First-principles data

formula & space group & system & method & remark & maximum local spin moment [μ_B] & observed \\
\hline
orthorhombic TlMnCl$_{3}$ & Pnma & - & optPBE-vdW & - & 4.445 & TlMnCl3 (phase not stated): ordered moment 4.7 μB (for Mn, 4.2 K, neutron diffraction) \\
Mn2Ag2AsS6 & C2/m & (110) surface, 5.1 Å film & HSE06 & not the ground state & 3.968 & - \\
MgSnFeF6 & C2 & (100) surface, 5.3 Å film & HSE06 & - & 3.498 & - \\
tetragonal RbNa$_{2}$TaSe$_{4}$ & I$\bar{4}$2m & point defect Br$_{Se}$, 1 in 16 & r²SCAN & - & 0.601 & - \\